Calculations on magnesium titanium trioxide (I4/m) with PBEsol yield a hole mass (harmonic mean over directions) of 3.407 m_e.
Calculations on MgZn2InGaO6 (Pm) with r²SCAN yield a shortest distance from In to its first shell of neighbours of 1.995 Å and a longest distance from In to its first shell of neighbours of 2.240 Å.
Calculations on Ta2As2P (Cm) with PET-OMat-S (machine-learned potential) yield a formation energy of -0.4 eV/atom.
With LAK, we obtain for KLaCl4 (P4/mmm) a calculated smallest direct gap of 4.256 eV.
With PBEsol, we obtain for MoRuIrO6 (P-3m1) (P-3m1 order with 0% unlike pairs) a calculated band gap of 0.0 eV.
Calculations on Pt6Te5S (R32) with r²SCAN yield a calculated band gap of 0.0 eV.
With PBEsol, we obtain for Fe6CoPt2Ni (P4mm) (at 2.5 GPa) a magnetic moment of 1.9 μB/atom.
Calculations on HfTiSnS6 (R-3) (+2.25% uniaxial strain along [11-20], other dimensions held) with HSE06+D3 yield a calculated band gap of 1.0 eV.
Calculations on Co2Ga2S5 (P6_3/mmc) with WC yield a magnetic moment of 0.2 μB/atom.
With HSE06, we obtain for Li2BeSn (F-43m) (remark: doubtful) a calculated band gap of 0.4 eV.
Calculations on In5GaP6 (P3m1) (+1% biaxial strain in the (0001) plane) with PBEsol yield an energy relative to the unstrained cell of 2.160 meV/atom and a mean in-plane stress, positive in tension of 1.394 GPa.
Calculations on TiPt3S4Se4 (P3m1) (at 1 GPa) with rMS-RPBEl yield a calculated band gap of 0.0 eV.
With LDA (VWN), we obtain for YCr2Si2 (I4/mmm) a magnetic moment of 0.0 μB/atom.
With PBEsol, we obtain for Cs4RbKBi2 (P-62m) a formation energy of -0.4 eV/atom.
With PBEsol, we obtain for MnGaGe (P4/nmm) (+1.2% biaxial strain in the (001) plane) a lattice constant a of 3.926 Å, a lattice constant c of 5.714 Å, a density of 7.439 g/cm³, a mean distance to the nearest neighbour of 2.489 Å, a shortest distance from Ge to its first shell of neighbours of 2.477 Å and a longest distance from Ge to its first shell of neighbours of 2.778 Å. As measured, unstrained MnGaGe (Cu2Sb type, P4/nmm) has a = 3.963, c = 5.895 Å.
Calculations on Ca3PdGa3Sn2 (P-62m) with r²SCAN yield a calculated band gap of 0.0 eV.